Computed values

Formula	Symmetry	Case	Method	Remark	Result
gas-phase dissociative ionization e⁻ + AlMe3(SMe2) → AlMe2(SMe2) + CH3⁺ + 2 e⁻	-	-	B2GP-PLYP-D3(BJ)//ωB97X-D3(BJ)	not checked against measurements	thermochemical threshold Eth(0 K) 13.32 eV
Ir(111)-(2×2) with 0.25 ML of O in fcc sites	-	Sn atom (bonded to 4 N, and to O and Ir of the surface) of intact adsorbed Sn(NMe2)4, adsorbate coverage of 0.98 per nm²	r2SCAN ΔSCF on r2SCAN+rVV10 geometries	not checked against measurements; partly dissociated, with a bond stretched by over 18%	core-level Sn 3d5/2 binding-energy shift (relative to Sn bonded to 4 N in gaseous Sn(NMe2)4, after adding the adsorbate-free surface's work function) -0.44 eV; initial-state part of the Sn 3d5/2 shift (relative to Sn bonded to 4 N in gaseous Sn(NMe2)4, after adding the adsorbate-free surface's work function) 1.85 eV; final-state (screening) part of the Sn 3d5/2 shift (relative to Sn bonded to 4 N in gaseous Sn(NMe2)4, after adding the adsorbate-free surface's work function) -2.29 eV
a Ga dangling bond (backed by three N) with added Cl near the interface of SiO2 on the polar faces of GaN	-	0.7 Å into the GaN from interface 1, the Ga face, (0001), of GaN against SiO2	r²SCAN	one site in one model; the site was built around H, so may be tight; a lower structure may be missing; the passivant also bonds to other atoms; not checked against measurements	energy required to remove the Cl atom to a free neutral atom at fixed defect charge +1 1.18 eV; energy required to remove the Cl atom to a free neutral atom at fixed defect charge 0 3.81 eV; energy cost of removing the bound Cl as a free atom with the Fermi energy at the valence band edge Ev of GaN 1.49 eV; E_bind(Cl) (isolated-atom reference, exothermic positive, EF at midgap of GaN) 2.68 eV; binding energy relative to an isolated Cl atom with the Fermi level at the conduction band minimum of GaN (positive = bound) 3.81 eV
the reactant complex of the gas-phase oxidative addition Ru(C6H6) + SiH2Cl2 → RuH(SiHCl2)(C6H6)	-	triplet	PBE0-D3(BJ)//ωB97X-D3(BJ) (ωB97X-V for some structures)	not checked against measurements	enthalpy change from the free reactants at 298 K -14.1 kJ/mol
reaction TaNCl* + H* → TaN* + HCl* on N-terminated ε-TaN(10-11)	-	-	harmonic transition-state theory on optB88-vdW//rev-vdW-DF2	the same calculation in rev-vdW-DF2 missed its lab check on barriers; only an estimate, as no saddle converged; a reactant or product has no intact minimum	log10 of the forward rate constant in site⁻¹ s⁻¹ at 200 °C and unit coverages -24.9; log10 of the forward rate constant in site⁻¹ s⁻¹ at 300 °C and unit coverages -18.2; log10 of the forward rate constant in site⁻¹ s⁻¹ at 400 °C and unit coverages -13.6
transition state of the gas-phase protolysis Ni(CH2CHCH2)Cp + HI → NiCpI + CH3CHCH2	-	along the triplet reaction path	ωB97X-D3(BJ)	-	interatomic distance R(Ni-C) of the cleaving bond 2.09 Å; order of the breaking nickel-carbon bond from Mayer analysis 1.47; interatomic distance R(H-I) of the cleaving bond 1.61 Å; order of the breaking hydrogen-iodine bond from Mayer analysis 0.94; interatomic distance R(Ni-I) of the incipient bond 3.26 Å; Ni–I Mayer bond order (forming bond) 0.15
α-AlF3(01-12) at its fivefold site	-	reaction Al(NH2)3* → Al vacancy + Al(NH2)3(g) at a top Al atom (originally bonded to 5 F), 1.92 nm² cell	RPBE//r2SCAN+rVV10	not checked against measurements; a state may be metastable	E_des of the etch product 2.85 eV
ALD surface step SiH4* + F* → SiH3* + HF* on Mo(110) with 7.1 nm⁻² of preadsorbed F	-	1.12 nm² surface supercell	RPBE//rev-vdW-DF2	the layer rearranges into a higher form than its reference, and a lower one may exist; an adsorbed state may be short-lived; only an estimate, as no saddle converged	transition-state energy relative to the separately adsorbed products 0.61 eV
isolated neutral K–Co atom pair	-	head-on approach along the lowest potential curve found, at the stated c.m. energy	scalar-relativistic LDA	not checked against measurements	turning-point distance for a collision energy of 1000 eV 0.4957 Å; turning-point distance for a collision energy of 3000 eV 0.3311 Å
La3Pd4Ge4	Immm	relaxed using the r2SCAN functional, a the shortest axis and c the longest	LAK	-	product of bulk resistivity and electron mean free path for current along a, with constant mean free path 12.7 ×10⁻¹⁶ Ω m²; (ρ₀λ)_b, constant mean free path 18.5 ×10⁻¹⁶ Ω m²; (ρ₀λ)_c, constant mean free path 32.8 ×10⁻¹⁶ Ω m²; ρ0λ from the directionally averaged conductivity in the constant-mean-free-path approximation 18.4 ×10⁻¹⁶ Ω m²
amorphous indium zinc oxide with an atomic In:Zn ratio of 1:3	-	O atom (bonded to 2 In and 2 Zn; 3.19 Å from the defect) at an O vacancy holding one H (charge -1; as H on metal; the missing O was bonded to 1 In and 3 Zn; nearest metals Zn at 1.5 Å, Zn at 2.0 Å, Zn at 2.1 Å, In at 2.1 Å and In at 3.5 Å)	HSE06 on r2SCAN geometries	such values missed their lab check; a learned potential made the glass; it may ionize in a larger cell; metals trap two of the electrons, and in HSE06 such forms are almost never as stable as charge +1	¹⁷O quadrupole coupling constant (C_Q) 3.04 MHz
Al-terminated RuAl(100) surface, CsCl structure type, atomically flat and clean	-	surface cell area 142 Å²	LAK + Boltzmann transport	the same calculation in r2SCAN missed its lab check on pure metals	surface diffuseness 1 − p (0 = fully specular) 0.014; slope of film resistivity versus inverse thickness per surface, thick-film limit 0.12 μΩ cm nm; diffuse scattering fraction 1 - p before relaxation (0 for specular scattering) 0.063; surface-scattering contribution to the resistivity–thickness product per surface, thick-film limit, for fully diffuse scattering (p = 0) 8.22 μΩ cm nm
monoclinic β polymorph of Ga2O3 (C2/m) with O-site Se doping (site fraction 2.78%, dopant density 1.6×10²¹/cm³)	-	periodic array of neutral dopants, site beside 3 Ga (1 of them tetrahedral), at the undoped r2SCAN lattice, no spin-orbit coupling	HSE06 on r2SCAN geometries	this method missed its lab check; other states lie between the host-like edges	calculated ΔEg on doping (host-like band edges) 0.244 eV
amorphous In-Ga-Zn oxide (In:Ga:Zn = 3:1:2)	-	O atom (bonded to 2 In and 2 Zn at 1.98 to 2.26 Å), defect-free, quenched sample 6	LAK on r2SCAN geometries	such values missed their lab check; a learned potential made the glass	¹⁷O quadrupole coupling constant (C_Q) -1.65 MHz
gas-phase reaction HfCp2Cl2 + C6H5OH → Hf(OC6H5)Cp2Cl + HCl	-	second reactant: a molecular model of a phenolic hydroxyl; surface modeled: an oxidised carbon mask, or a resist	transition-state theory with Eckart tunneling on PBE0-D3(BJ)//ωB97X-D3(BJ)	not checked against measurements	log10 of the high-pressure-limit rate constant (cm³ molecule⁻¹ s⁻¹) at 100 °C -19.7; log10 of the high-pressure-limit rate constant (cm³ molecule⁻¹ s⁻¹) at 200 °C -19.1; log10 of the high-pressure-limit rate constant (cm³ molecule⁻¹ s⁻¹) at 300 °C -18.7; log10 of the high-pressure-limit rate constant (cm³ molecule⁻¹ s⁻¹) at 400 °C -18.4
decomposition of adsorbed cyclo[C(CH2CH3)CH2CH2CH2CH] to adsorbed cyclo[C(CH2CH3)CH2CH2CHCH] and adsorbed H on Si-terminated IrSi(011) (cell axes b < a < c)	-	-	RPBE//rev-vdW-DF2	the reactant is unbound in this method, so this means little	transition-state energy relative to the adsorbed reactant 0.79 eV
bare (110) face of tungsten	-	reaction [C5H14NSi]* + Si2Cl6 → Cl* + [C5H14NSi]Si(SiCl3)Cl2* at a full inhibitor layer of (dimethylamino)trimethylsilane (bound by SiMe3(NMe2) → SiC5H14N* + ½ H2; 2.0 per nm²), 10 Pa gas pressure, 1.48 nm² cell	transition-state theory on rev-vdW-DF2//r2SCAN+rVV10	not checked against measurements; an unconfirmed saddle; the product can fall back, so it assumes a further step that takes 1 s; with estimated vibrations	lg(r_net / s⁻¹) per site, competing pathways excluded, T = 250 °C -14.2; lg(r_net / s⁻¹) per site, competing pathways excluded, T = 400 °C -14.2; lg(r_net / s⁻¹) per site, competing pathways excluded, T = 550 °C -14.2
bare (0001) face of ruthenium	-	reaction MoCl5 → MoCl4* + Cl* at a full inhibitor layer of aniline (bound by aniline → C6H6N* + ½ H2; 1.9 per nm²), less one molecule per cell,, 10 Pa gas pressure, 1.57 nm² cell	transition-state theory on optB88-vdW//r2SCAN+rVV10	not checked against measurements; an unconfirmed saddle; its electronic state is in doubt; other bonds change too; with estimated vibrations	log10 of the reverse rate constant in s⁻¹ at 400 °C 8.1
a-InGaZnO4 (cooling rate 270 K/ps)	-	In atom (bonded to 5 O at 2.09 to 2.20 Å), pristine, quenched model 3	LAK on r2SCAN geometries	such values missed their lab check, which had only other elements; a learned potential made the glass; the sign means little, as η is near 1	¹¹⁵In C_Q 204 MHz
amorphous indium gallium oxide with an atomic In:Ga ratio of 3:1	-	O atom (bonded to 2 In and 1 Ga; 2.72 Å from the defect) at interstitial H (charge +1; as a hydroxyl; nearest metals In at 2.8 Å, Ga at 2.9 Å, In at 2.9 Å, In at 3.1 Å and In at 3.1 Å)	r²SCAN	not checked against measurements; a learned potential made the glass; includes a lasting rearrangement of the glass; without the cell's charged background, about 0.2 eV higher per unit of positive charge; with the core hole its sign may differ	initial-state ΔBE(O 1s) vs. the O mean in the defect-free film -0.23 eV; defect-induced initial-state shift in the O 1s binding energy of the same atom -0.09 eV
niobium carbide (NbC)	Fm-3m	hydrogen trapped by the niobium vacancy, H coordinated by 1 C, vacancy formation energy included, H referenced to H2 gas and removed Nb to elemental Nb	RPBE on rescaled r2SCAN geometries	not checked against measurements; the defect's cell may have distorted, which slightly raises its energy	dissolution energy neglecting zero-point vibrations 4.55 eV; energy of dissolution (r2SCAN ZPVE included) 4.66 eV
wurtzite Al0.83Sc0.17N with Gd on 16.7% of the cation sites	-	stress-free, one quasi-random Al32Sc8Gd8N48 cell, single domain	PBEsol	not checked against measurements	C11 257 GPa; C12 137 GPa; C13 122 GPa; C33 210 GPa; C44 79 GPa
NF3 adsorbed at the fluorinated (0001) face of α-Al2O3, 15.3 bridging F per square nanometre	-	undissociated, 0.73 molecules/nm²	rev-vdW-DF2//r2SCAN+rVV10	not checked against measurements	E_slab+ads − E_slab − E_ads,free -0.12 eV
adsorbate-free Cu (111) facet	-	N atom (in NO; bonded to O, and to 3 Cu of the surface) of reacted FNO (split into F (on Cu) and NO (on Cu)), adsorbate coverage of 1.14 per nm²	r2SCAN on r2SCAN+rVV10 geometries	other products may be lower	ground-state partial charge on N from Bader analysis -0.13 e; N Bader charge (core-hole state, incl. hole charge) -0.52 e; ΔN_Bader of the adsorbate (core-hole state minus ground state, overestimates charge transfer) 1.15
isolated neutral Zr–Pb atom pair	-	most stable electronic state found within the spin-unrestricted approach	scalar-relativistic MP2	less sure, as one determinant describes the pair poorly; unlike r2SCAN's	net number of unpaired electrons at 1.8 Å 0.00
amorphous Si3N4 film surface with NH2 and NH site densities of 4.3 and 4.3 nm⁻², respectively	-	inhibitor layer of 1,2,4-triazole (bound by triazole + NH2* → C2H2N3* + NH3), 1.16 nm² surface unit cell	r2SCAN+rVV10	this method missed its lab check on layers' densities and losses; one patch of a glass that a learned potential made; the slab has a lower form; this layer may not form	saturation coverage, until sites run out or further molecules gain over 0.6 eV less than the first 3.4 molecules per nm²
interstitial oxygen in amorphous indium gallium zinc oxide (In:Ga:Zn = 1:3:6)	-	site that at defect charge 0 hosts a peroxo group, with three O–Zn bonds of 1.92, 1.95 and 2.24 Å from one O and two of 1.98 and 2.10 Å from the other	DD-PBE0	a learned potential made the glass; not checked against measurements, and a related check on crystals missed; one site in one model; includes a lasting rearrangement of the glass	(0/−2) transition level below the conduction band 1.53 eV; (0/−2) transition level above the valence band 2.41 eV
gas-phase dissociative electron attachment e⁻ + LaH(vinyl)2 → LaH(vinyl) + C2H3⁻	-	-	CCSD(T)//ωB97X-D3(BJ)	not checked against measurements	thermochemical threshold Eth(0 K) 2.70 eV
wurtzite AlN with 20.8% B on the cation sublattice	-	relaxed lattice parameters and positions (zero stress), one Al38B10N48 SQS, no configurational averaging	r²SCAN	not checked against measurements	lattice parameter a 2.999 Å; cell parameter c 4.817 Å
single Rh atom adsorbed on Rh(111) with 15.9 preadsorbed Si atoms per nm²	-	1.01 nm² surface supercell	rev-vdW-DF2	-	adsorbate net charge from Bader charge analysis -1.08 e; adsorbate-induced work function change -0.33 eV; harmonic ν_max of the adsorbate 206 1/cm
Si4O5N2 on Si(001)	-	Si dangling bond (backed by three Si, a model of the Pb1 centre) with added NH2 near the interface, at a depth of 1.1 Å in the Si from interface 2	r²SCAN	one site in one model; the site was built around H, so may be tight; a lower structure may be missing; not checked against measurements	binding energy (positive if bound) relative to a free NH2 radical, charge 0 before and after 2.95 eV; binding energy (positive if bound) relative to a free NH2 radical (Fermi level at the VBM of Si) 2.95 eV; binding energy (positive if bound) relative to a free NH2 radical (Fermi level at mid-gap of Si) 2.95 eV; binding energy (positive if bound) relative to a free NH2 radical (Fermi level at the CBM of Si) 2.95 eV
isolated neutral Lu–Os atom pair	-	lowest state identified, negative values mean the osmium end is negative	scalar-relativistic r2SCAN	-	electric dipole moment μ(r = 0.45 Å) 0.62 D; electric dipole moment μ(r = 0.5 Å) -0.92 D; electric dipole moment μ(r = 0.6 Å) -2.50 D; electric dipole moment μ(r = 0.7 Å) -4.88 D; electric dipole moment μ(r = 0.8 Å) -3.87 D; electric dipole moment μ(r = 0.9 Å) -3.27 D